[DD-PBE0 on HSE06 geometries] alpha-Al2O3 (R-3c, #167), Ga-for-Al substitution neighboring a Si-for-Al substitution, charge 0, spin 1/2, about C3 symmetry, nucleus: O with 4 Al at 1.82 to 2.02 Å, 4.17 Å from the atom with the most spin, mean of 3 alike (remark: this charge is never the stable one; the sign means little, as η is near 1): quadrupole coupling eQVzz/h of ¹⁷O = 2.19 MHz